Calculated properties

Si3N4(0001) (β phase, NH2: 6.0 nm⁻², NH: 6.0 nm⁻²), N atom (in C8H24N4Ta; bonded to 2 C and Ta; accepting an H bond from N; one of 4 alike) of the adsorbed product of the step N-H* + Ta(NMe2)5 → N-Ta(NMe2)4* + HNMe2, θ = 0.67 nm⁻²; HSE06 ΔSCF on r2SCAN+rVV10 geometries (remark: not checked against measurements; the product may have lower forms); shift of the N 1s binding energy relative to N bonded to 2 C and Ta in gaseous Ta(NMe2)5, mean over 5 alike atoms: -1.26 eV